CsRbPdSe2 (Imm2), (100) surface, 3.8 Å film by DFT-HSE06 (remark: doubtful: it includes the strain energy of another functional's geometry) => specific surface energy 0.43 J/m^2
Mg2CdHgTe4 (Amm2) by DFT-r2SCAN => lattice constant a 4.622 Å, lattice parameter b 9.237 Å, c-axis length 12.95 Å
Ru₂NiB₂ (P4/mbm, no. 127), Co atom occupying a Ru lattice site, 1 in 16 by AM05 (remark: doubtful: it includes the strain energy of another functional's geometry) => substitution energy E_sub 0.09 eV
Ni₃GaC (R3̄m, no. 166) by DFT-PBEsol => cell volume per atom 10.4 Å^3/atom
AgCu₇ (100) (I4/mmm, no. 139), 7.3 Å film by DFT-PBEsol => density of states N(E) averaged over approximately EF ± 0.2 eV 0.332 states/eV per atom
PtPdSe4 (C2/m) by DFT (LDA) => density of states N(E) averaged over approximately EF ± 0.4 eV 0.272 states/eV per atom
Sc6Ag5Bi (Immm), neutral Ag vacancy (site 3 of 3), 24-atom cell, from the pure elements by DFT-r2SCAN => E_form 1.26 eV
In4Te2SeS (R3m), Bi substituting for Te (site 1 of 2), 1 in 8 by HSE06+D3(BJ) => computed gap between the highest occupied and lowest unoccupied levels 0.000 eV
L12-ordered Fe₃Pt, vanadium atom occupying a Fe lattice site, 1 in 24 by MACE-MPA-0 (machine-learned potential) => substitution energy E_sub -0.83 eV
SrZnCl₄ (I4₁/a, no. 88) by DFT-PBEsol => cell volume per atom 24.5 Å^3/atom
CaRhZn (C2/m), Cd substituting for Zn, 1 in 12 by DFT-HSE06 => substitution energy E_sub 0.36 eV
WIr₃Co₂, thin (110)-oriented layer, about 8 Å thick (on the ordered crystal's own axes) by DFT-PBEsol => computed band gap 0.00 eV